{"formula": "underdense amorphous InGaZnO4 of density 5.53 g/cm³", "case": "Ga atom (bonded to 4 O; 3.44 Å from the defect) at an O vacancy holding two H (charge 0; as two H on metals; the missing O was bonded to 2 In and 2 Zn; nearest metals In at 2.0 Å, Zn at 2.2 Å, In at 2.3 Å, Zn at 2.5 Å and Zn at 3.5 Å)", "xc": "HSE06 on r2SCAN geometries", "remark": "such values missed their lab check; a learned potential made the glass; the sign means little, as η is near 1", "NQCC C_Q for Ga-71 [MHz]": 18.3}